- polar orthorhombic (Pca21) HfO2 with Y on 12.5% of the cation sites and compensating vacancies on 3.12% of the O sites, (001) film at 0% biaxial strain, one quasi-random Hf28Y4O62 cell, single domain, axis 1 the long one and 3 along the polarization as counted from fluorite: DFT-r2SCAN (remark: not checked against measurements) C44 80 GPa, C55 66 GPa, C66 105 GPa
- adatom of H on free-standing monolayer WSe2 (2H) under 2% biaxial tension: rev-vdW-DF2 equilibrium charge state at midgap 1 e
- GaMe3 adsorbed on amorphous InGaZnO4 with 6.9 OH per nm², coverage 0.86 per nm², intact: r2SCAN+rVV10 (remark: one small patch, and a learned potential made the glass; the surface is metastable, as it has a lower form; at best metastable, as a reacted form is lower in r2SCAN+rVV10) shortest Ga(adsorbate)-O(surface) bond length 2.06 Å, largest Ga-C bond length change, adsorbed minus free molecule 0.036 Å
- monoclinic P21/c phase of ZrO2 with 6.25 cat.% Sn and an uncompensated O-vacancy site fraction of 1.56%, stress-free, one quasi-random Zr30Sn2O63 cell: DFT-r2SCAN (remark: not checked against measurements) εr^S (static, mean) 20.7, direction-averaged optical permittivity 4.95, lowest eigenvalue of the clamped static dielectric tensor 17.0, intermediate principal static κ at fixed strain 21.6, largest principal static εr at constant strain 23.5
- the reaction Al(C2H5)3Br* + TiBr3* → Al(C2H5)2Br* + Ti(C2H5)Br3* on Al-terminated γ-TiAl(110): RPBE//rev-vdW-DF2 (remark: this method puts whole depositions too far uphill; may include the slab's own magnetism) reaction energy E_rxn, non-interacting separate adsorbates -0.25 eV
- ordered Hf0.5Zr0.5O2 (P-1), gallium substitutional on zirconium (Ga_Zr), an ordered alloy: DD-RSH-CAM (remark: this method missed its lab check) ε(−/+) − Ev 1.88 eV, Ec − ε(−/+) 4.64 eV
- Cu (Fm-3m), in tension along [210], other stresses relaxed: DFT-r2SCAN (remark: this method missed its lab check) ideal tensile strength (ITS, first local maximum in true stress) 6.04 GPa, ratio of theoretical strength to Young's modulus (σth/E) 0.051
- Si (Fd-3m), Al_i at the 90° Shockley partial, Burgers vector 1/6⟨112⟩, line along ⟨110⟩, glide plane (111), core structure: glide set, with the double-period reconstruction, one defect per 15.4 Å of line: dielectric-dependent r2SCAN hybrid on r2SCAN geometries (remark: the same calculation in r2SCAN missed its lab check) dislocation binding energy of the defect with charge +1, positive if attractive 1.12 eV
- PH3 adsorbed on the clean m-HfO2(-111) surface, coverage 0.76 per nm², intact: r2SCAN+rVV10 shortest P(adsorbate)-Hf(surface) bond length 2.83 Å, largest P-H bond length change, adsorbed minus free molecule -0.010 Å
- amorphous In-Ga-O with In:Ga = 2:1, O atom (neighbours Ga at 1.92 Å (which has 4 O), Ga at 1.93 Å (6 O), In at 2.23 Å (4 O), In at 2.62 Å (7 O); 2.34 Å from the defect) at an O vacancy (charge 0; the missing O was bonded to 2 In and 1 Ga; nearest metals In at 1.5 Å, In at 1.8 Å, Ga at 1.9 Å, Ga at 3.5 Å and In at 3.6 Å): LAK on r2SCAN geometries (remark: such values missed their lab check; a learned potential made the glass) ¹⁷O quadrupole coupling C_Q (eQV_zz/h) 3.61 MHz, η (EFG) 0.45
- dissociative electron capture by gaseous PO2Br to give POBr⁻ and atomic oxygen: CCSD(T)//ωB97X-D3(BJ) (remark: not checked against measurements) thermochemical threshold Eth(0 K) 3.38 eV
- H-terminated Si(001)-(2×1) under +1.5% in-plane strain, neutral As atom on Si's site, 2.44 nm² cell: RPBE//r2SCAN+rVV10 (remark: r2SCAN+rVV10 missed its lab check) E(top layer) − E(layer 9) 0.27 eV, energy of the atom in the second layer relative to the ninth layer -0.05 eV, segregation energy from layer 9 to layer 3 (between dimer rows), negative if favorable 0.04 eV, segregation energy to the 3rd atomic layer from the 9th, under a dimer row (negative = energetically favored) -0.08 eV, energy of the atom in the fourth layer between the dimer rows relative to the ninth layer 0.08 eV, layer-9-to-layer-4 segregation energy, beneath-dimer-row position, negative values favour segregation 0.01 eV